At the r²SCAN level, a Zn atom (bonded to 4 O; 3.75 Å from the defect) at interstitial H (charge -1; as H on metal; nearest metals Zn at 1.8 Å, In at 1.9 Å, In at 2.9 Å, In at 3.3 Å and In at 3.4 Å) in amorphous oxide with a metal composition of In:Ga:Zn = 10:1:1 (remark: not checked against measurements; a learned potential made the glass; the structure isn't a minimum in HSE06; usually not the lowest form at this charge; without the cell's charged background, about 0.2 eV higher per unit of positive charge; with the core hole its sign may differ) shows an initial-state Zn 1s binding-energy shift (relative to its element's mean in the defect-free film) of -0.21 eV and an initial-state Zn 1s binding-energy shift (relative to the same atom without the defect) of -0.21 eV.
According to r²SCAN, a Zn atom (bonded to 3 O; to 4 O without the defect; 2.37 Å from the defect) at an O vacancy (charge 0; the missing O was bonded to 1 In and 3 Zn; nearest metals Zn at 1.5 Å, Zn at 2.0 Å, Zn at 2.4 Å, In at 2.5 Å and Zn at 3.1 Å) in In-Zn-O in the amorphous phase (In:Zn at. ratio 1:5) (remark: not checked against measurements; a learned potential made the glass; with the core hole its sign may differ) has an initial-state Zn 1s binding-energy shift (relative to its element's mean in the defect-free film) of 0.71 eV and an initial-state Zn 1s binding-energy shift (relative to the same atom without the defect) of 0.57 eV.
According to r²SCAN, a Zn atom (bonded to 4 O; 3.73 Å from the defect) at an O vacancy holding one H (charge -1; as H on metal; the missing O was bonded to 4 In; nearest metals In at 1.9 Å, In at 2.0 Å, In at 2.3 Å, In at 2.9 Å and Zn at 3.7 Å) in In-Zn-O in the amorphous phase (In:Zn at. ratio 5:1) (remark: not checked against measurements; a learned potential made the glass; it may ionize in a larger cell; metals trap two of the electrons, and in HSE06 such forms are almost never as stable as charge +1; without the cell's charged background, about 0.2 eV higher per unit of positive charge; with the core hole its sign may differ) has an initial-state Zn 1s binding-energy shift (relative to its element's mean in the defect-free film) of 0.08 eV and an initial-state Zn 1s binding-energy shift (relative to the same atom without the defect) of 0.06 eV.
According to r²SCAN, a Zn atom (with a share of the trapped electrons; neighbours O at 1.89, 1.97 and 2.18 Å; nearest metal Zn at 2.40 Å; 2.2 Å from the defect) at an O vacancy holding one H (charge -1; as H on metal; the missing O was bonded to 1 Ga and 3 Zn; nearest metals Zn at 1.6 Å, Zn at 2.2 Å, Zn at 2.2 Å, Ga at 2.3 Å and Zn at 3.3 Å) in amorphous Ga-Zn oxide (Ga:Zn = 1:5) (remark: not checked against measurements; a learned potential made the glass; it may ionize in a larger cell; metals trap two of the electrons, and in HSE06 such forms are almost never as stable as charge +1; without the cell's charged background, about 0.2 eV higher per unit of positive charge; with the core hole its sign may differ) has an initial-state Zn 1s binding-energy shift (relative to its element's mean in the defect-free film) of 0.29 eV and an initial-state Zn 1s binding-energy shift (relative to the same atom without the defect) of 0.89 eV.